Calculated properties

tetragonal Ge1 O4 W1 (P-421m) by HSE -> calculated direct gap Eg,dir 1.248 eV
monoclinic Mg2 O8 Ti3 (C2/m) by r²SCAN -> volume 10.8 Å3/atom
monoclinic Au5 Pt1 (C2/m) by r²SCAN -> volume 17.1 Å3/atom
2H-WTe2 (P63/mmc), at 1 GPa by LAK -> average electron effective mass 0.42 m0
hexagonal Cu6 Ta1 Ti2 (P6/mmm) by r²SCAN -> E_f -0.06 eV/atom
monoclinic Cu2 Mg2 Si3 (C2/m) by r²SCAN -> mean density of states in a window of roughly ±0.2 eV centred on EF 0.261 states/eV per atom
cubic Mo1 Ru12 (Im-3) by GGA-PBEsol -> volume 13.9 Å3/atom
tetragonal Mn8 Sn1 (I4/mmm) by r²SCAN -> calculated E_gap 0.00 eV
orthorhombic S8 Ti1 V2 W1 (Pmm2) by rVV10 -> E_f -1.02 eV/atom
orthorhombic Ag2 Rb2 Se4 Zr1 (C222) by GGA-PBEsol -> threshold energy for strong absorption (10 per micrometer) 2.566 eV, reflectivity R(λ = 589 nm) 24.88 %, real refractive index (589 nm) 2.984, extinction coefficient k at 589 nm 0.135, real refractive index (193 nm) 1.966, extinction coefficient k at 193 nm 1.486
Sc3Co2Zn (P4/mmm), spins alternating (110) planes by GGA-PBEsol -> mean density of states in a window of roughly ±0.4 eV centred on EF 0.617 states/eV per atom, spin polarisation near the Fermi level 5.27 %, maximum site-projected spin moment 0.297 Bohr magnetons, relative energy (reference: run with ferromagnetic initial moments) 5.91 meV per Co atom
NpH2 (Fm-3m), +2.4% biaxial strain in the (001) plane by MACE-MPA-0 (machine-learned potential) (remark: not the ground state) -> volume 12.2 Å3/atom
tetragonal Ga2 Ir1 Ti5 (I4/mmm) by HSE -> calculated E_gap 0.00 eV
monoclinic ordered Al0.5Ga0.5S (Cm) by rVV10 -> volume 22.4 Å3/atom
tetragonal Hf1 In2 Rh4 Si1 (P4/mmm), +2% equibiaxial strain in (001) by rev-vdW-DF2 -> mean density of states in a window of roughly ±0.2 eV centred on EF 0.619 states/eV per atom
tetragonal Ba3 Cu2 O5 S2 Sc2 (I4/mmm), -0.5% equibiaxial strain in (110) by GGA-PBEsol -> directional harmonic mean hole mass ⟨1/mh*⟩⁻¹ 1.143 m0, E_strained − E_unstrained 0.547 meV per atom, mean in-plane stress (negative in compression) -0.895 GPa
tetragonal Au6 In1 Sb1 (I4/mmm) by SevenNet-0 (machine-learned potential) -> elastic stiffness coefficient c11 85.66 GPa, elastic stiffness coefficient c12 77.48 GPa, elastic stiffness coefficient c13 81.72 GPa, elastic stiffness coefficient c33 185.2 GPa, elastic stiffness coefficient c44 -12.86 GPa
Cs2Ca2PAs (P4mm) by GGA-PBEsol -> directional harmonic mean hole mass ⟨1/mh*⟩⁻¹ 0.990 m0, Voigt–Reuss–Hill shear modulus 12.05 GPa, E_Hill 30.76 GPa, elastic stiffness coefficient c11 47.77 GPa, elastic stiffness coefficient c12 7.74 GPa
Pb3SiO5 (I4/mcm), on the lattice of Ba3SiO5 by HSE (remark: doubtful: two programs disagree under PBEsol) -> average first-shell bond length around the Pb site 2.928 Å
orthorhombic C2H6S2 (P212121), applied [100]–[010] shear of +3% by r2SCAN+D3(BJ) -> directional harmonic mean hole mass ⟨1/mh*⟩⁻¹ 3.685 m0, E_strained − E_unstrained 0.249 meV per atom, shear stress σs 0.121 GPa
hexagonal ordered Hf1.5Zr0.5CS (P-6m2), P-6m2 ordered phase, 20% dissimilar pairs by GGA-PBEsol -> mean density of states in a window of roughly ±0.4 eV centred on EF 0.199 states/eV per atom, ΔE vs. P3m1 order -0.035 meV per atom
Sr3Ga2Cu2O5Se2 (I4/mmm) by GGA-PBEsol -> volume 14.7 Å3/atom
tetragonal Co1 Mn3 Ni12 (P4/mmm) by vdW-DF2 -> calculated E_gap 0.00 eV
monoclinic Ca1 Cs2 Mn2 Te4 (C2/m) by PET-OMat-S (machine-learned potential) (remark: not the ground state) -> volume 38.0 Å3/atom